Formula  Symmetry  Case  Functional  Remark  Result
zircon-type ZrSiO4  -  phosphorus substituting for silicon adjacent to a zirconium monovacancy, charge 0, spin 1/2, about C1 symmetry, nucleus: O with 1 Si at 1.61 Å and 2 Zr at 2.15 to 2.28 Å, 2.75 Å from the atom with the most spin  DD-PBE0 on HSE06 geometries  this charge is never the stable one  ¹⁷O hyperfine coupling (Axx + Ayy + Azz)/3 -1.34 MHz; ¹⁷O anisotropic hfi parameter (A∥ − a)/2 -4.00 MHz; eQV_zz/h at the ¹⁷O nucleus -2.78 MHz; integrated spin magnetization in the atom's Voronoi volume 0.020 electrons
InGaZnO4  P2/m  W on Ga's site, Ga and Zn ordered in rows, charge +2, spin 1/2, about Cs symmetry, nucleus: O with 1 W at 1.93 Å and 3 In at 2.29 to 2.32 Å, 1.93 Å from the atom with the most spin  PBEsol on HSE06 geometries  sensitive to the k-mesh  ¹⁷O hyperfine coupling (Axx + Ayy + Azz)/3 -6.38 MHz; ¹⁷O anisotropic hfi parameter (A∥ − a)/2 -6.79 MHz; eQV_zz/h at the ¹⁷O nucleus 0.73 MHz; integrated spin magnetization in the atom's Voronoi volume 0.053 electrons
α-quartz germania  -  yttrium substituting for germanium adjacent to a hydrogen interstitial, charge +1, spin 1/2, about C1 symmetry, nucleus: O with 1 Ge at 1.70 Å and 1 Y at 2.06 Å, 3.0 Å from the atom with the most spin  PBEsol on HSE06 geometries  a lower, rearranged state exists  ¹⁷O hyperfine coupling (Axx + Ayy + Azz)/3 -6.56 MHz; ¹⁷O anisotropic hfi parameter (A∥ − a)/2 -14.3 MHz; eQV_zz/h at the ¹⁷O nucleus -5.08 MHz; integrated spin magnetization in the atom's Voronoi volume 0.094 electrons
ferroelectric orthorhombic hafnia  -  lanthanum substituting for hafnium, charge +2, spin 3/2, about C1 symmetry, nucleus: O with 1 O at 2.08 Å and 4 Hf at 2.20 to 2.32 Å, 6.33 Å from the atom with the most spin  HSE06  a lower, rearranged state exists; the ground state is unsure; the defect's images may have set the spin's place; the electron may be partly the host's own  ¹⁷O hyperfine coupling (Axx + Ayy + Azz)/3 -23.4 MHz; ¹⁷O anisotropic hfi parameter (A∥ − a)/2 -21.6 MHz; eQV_zz/h at the ¹⁷O nucleus -6.35 MHz; asymmetry parameter of the electric-field-gradient (EFG) tensor 0.25; integrated spin magnetization in the atom's Voronoi volume 0.395 electrons; site-projected net spin of s character (PAW sphere) 0.011 electrons
cubic yttria  -  hafnium substituting for yttrium adjacent to zirconium substituting for yttrium, charge +1, spin 1/2, on the Y site with 6 O at a mean 2.28 Å and the Y site with 6 O at a mean 2.28 Å, about C1 symmetry, nucleus: O with 1 Zr at 2.13 Å and 3 Y at 2.26 to 2.33 Å, 2.13 Å from the atom with the most spin  r2SCAN on HSE06 geometries  in a test radical the isotropic part was over 25% off the all-electron value  ¹⁷O hyperfine coupling (Axx + Ayy + Azz)/3 -13.7 MHz; ¹⁷O anisotropic hfi parameter (A∥ − a)/2 -5.60 MHz
ordered Hf0.5Zr0.5O2  #7  sulfur substituting for oxygen, polar orthorhombic phase, Hf and Zr in alternate (001) planes, charge -1, spin 1/2, on the O site with 1 Hf and 2 Zr at a mean 2.11 Å, about C1 symmetry, nucleus: O with 2 Zr at 2.13 to 2.14 Å and 2 Hf at 2.15 to 2.20 Å, 2.13 Å from the atom with the most spin  PBEsol on HSE06 geometries  -  ¹⁷O hyperfine coupling (Axx + Ayy + Azz)/3 2.13 MHz; ¹⁷O anisotropic hfi parameter (A∥ − a)/2 -4.83 MHz; eQV_zz/h at the ¹⁷O nucleus -1.06 MHz; integrated spin magnetization in the atom's Voronoi volume 0.065 electrons
monoclinic ZrO2  P21/c  Ge on Zr's site next to Si on Zr's site, charge -1, spin 1/2, about C1 symmetry, nucleus: O with 3 Zr at 2.12 to 2.19 Å, 2.57 Å from the atom with the most spin  r2SCAN on HSE06 geometries  this charge is never the stable one; in a test radical the isotropic part was over 25% off the all-electron value  ¹⁷O hyperfine coupling (Axx + Ayy + Azz)/3 -76.8 MHz; ¹⁷O anisotropic hfi parameter (A∥ − a)/2 -13.5 MHz
beta-gallium(III) oxide  -  iron substituting for gallium adjacent to zinc substituting for gallium, charge 0, spin 2, on the Ga site with 4 O at a mean 1.84 Å and the Ga site with 6 O at a mean 2.00 Å, about C1 symmetry, nucleus: O with 2 Ga at 1.85 to 1.94 Å and 1 Fe at 1.96 Å, 1.96 Å from the atom with the most spin  DD-PBE0 on HSE06 geometries  -  ¹⁷O hyperfine coupling (Axx + Ayy + Azz)/3 -17.9 MHz; ¹⁷O anisotropic hfi parameter (A∥ − a)/2 -3.19 MHz; eQV_zz/h at the ¹⁷O nucleus 4.68 MHz; integrated spin magnetization in the atom's Voronoi volume 0.144 electrons